ordered Hg0.2Cd0.8Se (space group I-4, No. 82)
functional: r2SCAN+SOC
volume: 28.9 Å³/atom